r2SCAN+U predicts that LiFeF5 [C2/c] has a first-neighbor distance r(Fe–F) of 1.76 angstrom and a first-neighbor distance r(Li–F) of 1.97 angstrom.

r2SCAN gives Ca6Ge5N2 [Pmmn] a first-neighbor distance r(Ge–N) of 1.89 angstrom, a first-neighbor distance r(Ca–N) of 2.26 angstrom, a minimum Ge–Ge interatomic distance of 2.50 angstrom and a first-neighbor distance r(Ca–Ge) of 2.88 angstrom.

r2SCAN gives CaZnGe [P63/mmc] a first-neighbor distance r(Zn–Ge) of 2.44 angstrom, a first-neighbor distance r(Ca–Ge) of 3.21 angstrom and a first-neighbor distance r(Ca–Zn) of 3.23 angstrom.

r2SCAN+U predicts that AcGaNpO6 [P312] has a first-neighbor distance r(Ga–O) of 2.01 angstrom, a first-neighbor distance r(Np–O) of 2.07 angstrom and a first-neighbor distance r(Ac–O) of 2.53 angstrom.

r2SCAN predicts that SrZn2Al2 [I4/mmm] has a minimum Zn–Zn interatomic distance of 2.57 angstrom, a first-neighbor distance r(Zn–Al) of 2.62 angstrom and a first-neighbor distance r(Sr–Zn) of 3.26 angstrom.

r2SCAN gives Ti6GaAs2 [P-62m] a first-neighbor distance r(Ti–Ga) of 2.50 angstrom and a first-neighbor distance r(Ti–As) of 2.59 angstrom.

r2SCAN gives Sc8RhZn2 [C2/m] a first-neighbor distance r(Sc–Rh) of 2.65 angstrom and a first-neighbor distance r(Sc–Zn) of 2.67 angstrom.

r2SCAN predicts that NiPd2Pt3 [C2/c] has a first-neighbor distance r(Ni–Pd) of 2.68 angstrom, a first-neighbor distance r(Pd–Pt) of 2.68 angstrom and a first-neighbor distance r(Ni–Pt) of 2.69 angstrom.

r2SCAN predicts that TiZn [P4/mmm] has a first-neighbor distance r(Ti–Zn) of 2.78 angstrom.

r2SCAN gives Hf5Sn2 [Cmcm] a first-neighbor distance r(Hf–Sn) of 2.90 angstrom and a minimum Hf–Hf interatomic distance of 2.95 angstrom.

r2SCAN+rVV10 predicts that Sc4Bi2AsTe [P2/m] has a first-neighbor distance r(Sc–As) of 2.77 angstrom, a first-neighbor distance r(Sc–Bi) of 2.91 angstrom and a first-neighbor distance r(Sc–Te) of 2.92 angstrom.

r2SCAN predicts that Ta14WRu [Cmmm] has a first-neighbor distance r(Ta–Ru) of 2.75 angstrom, a first-neighbor distance r(Ta–W) of 2.76 angstrom and a minimum Ta–Ta interatomic distance of 2.82 angstrom.

r2SCAN gives Ca2RhPd3Sb4 [P-4m2] a first-neighbor distance r(Pd–Sb) of 2.59 angstrom, a first-neighbor distance r(Rh–Sb) of 2.64 angstrom and a first-neighbor distance r(Ca–Rh) of 3.43 angstrom.

r2SCAN gives K2Sn(BO3)2 [R-3m] a first-neighbor distance r(B–O) of 1.38 angstrom, a first-neighbor distance r(Sn–O) of 2.05 angstrom and a first-neighbor distance r(K–O) of 2.78 angstrom.

r2SCAN gives Cu3(PO4)2 [P21/c] a first-neighbor distance r(P–O) of 1.51 angstrom and a first-neighbor distance r(Cu–O) of 1.93 angstrom.

r2SCAN gives Hf2NbPd [P4/mmm] a first-neighbor distance r(Hf–Pd) of 2.89 angstrom and a first-neighbor distance r(Hf–Nb) of 2.91 angstrom.

r2SCAN gives NbIrZn2 [F-43m] a first-neighbor distance r(Ir–Zn) of 2.68 angstrom, a first-neighbor distance r(Nb–Ir) of 2.68 angstrom and a first-neighbor distance r(Nb–Zn) of 2.68 angstrom.

r2SCAN+rVV10 gives CsCl-type TlCl a first-neighbor distance r(Tl–Cl) of 3.29 angstrom.

r2SCAN+rVV10 predicts that C6H6N4O2 [P-1] has a first-neighbor distance r(H–N) of 1.01 angstrom, a first-neighbor distance r(C–H) of 1.09 angstrom, a first-neighbor distance r(C–O) of 1.23 angstrom and a first-neighbor distance r(C–N) of 1.32 angstrom.

r2SCAN+U gives Fr2RbMnO4 [Imm2] a first-neighbor distance r(Mn–O) of 1.70 angstrom, a first-neighbor distance r(Rb–O) of 2.65 angstrom and a first-neighbor distance r(Fr–O) of 2.98 angstrom.

r2SCAN predicts that CrAuSn4 [P4/mcc] has a first-neighbor distance r(Au–Sn) of 2.77 angstrom and a first-neighbor distance r(Cr–Sn) of 2.83 angstrom.

r2SCAN gives Ni5Pd [Cmmm] a minimum Ni–Ni interatomic distance of 2.44 angstrom and a first-neighbor distance r(Ni–Pd) of 2.52 angstrom.

r2SCAN+rVV10 predicts that AuNpI5 [C2/c] has a first-neighbor distance r(Au–I) of 2.66 angstrom and a first-neighbor distance r(Np–I) of 2.91 angstrom.

r2SCAN+rVV10 gives PbGa2I6 [R3] a minimum Ga–Ga interatomic distance of 2.39 angstrom, a first-neighbor distance r(Ga–I) of 2.61 angstrom and a first-neighbor distance r(Pb–I) of 3.26 angstrom.